{"formula": "cubic SrFeO₃", "case": "neutral vacancy on the Sr sublattice (V_Sr), 35-atom supercell", "xc": "DFT (PBEsol)", "DOS within ~0.4 eV of EF [states/eV per atom]": 0.309, "spin polarization around the Fermi energy [%]": -22.06, "total magnetic moment per cell [Bohr magnetons]": 23.87, "largest local spin magnetic moment μ_spin [Bohr magnetons]": 2.678}
{"formula": "Mg2NiIn8", "sg": "P4/mmm", "case": "neutral C interstitial, 33-atom cell", "xc": "HSE12", "DOS within ~0.4 eV of EF [states/eV per atom]": 0.328}
{"formula": "Ta₂Pd₁₈In₃Ga", "sg": "I4/mmm", "xc": "HSE03", "DOS within ~0.4 eV of EF [states/eV per atom]": 0.239}
{"formula": "Au3Al2", "sg": "Pnma", "case": "Cu substituting for Au (next to 6 Al and 4 Au), 1 in 24", "xc": "hybrid DFT (HSE06)", "DOS within ~0.4 eV of EF [states/eV per atom]": 0.190}
{"formula": "Zr₅SeS₃", "sg": "Cm", "xc": "AM05", "DOS within ~0.4 eV of EF [states/eV per atom]": 0.646}
{"formula": "BaRh₃Ge₂", "sg": "P6/mmm", "case": "Y atom occupying a Ba lattice site (Y_Ba), site fraction 1/6", "xc": "DFT (r2SCAN)", "DOS within ~0.4 eV of EF [states/eV per atom]": 0.339}
{"formula": "BaSr₂Mg", "sg": "C2/m", "xc": "hybrid DFT (HSE06)", "DOS within ~0.4 eV of EF [states/eV per atom]": 0.930}
{"formula": "Fe₃PtAl₄", "sg": "P4/mmm", "xc": "DFT (PBEsol)", "DOS within ~0.4 eV of EF [states/eV per atom]": 0.806, "spin polarization around the Fermi energy [%]": -36.26, "largest local spin magnetic moment μ_spin [Bohr magnetons]": 0.566}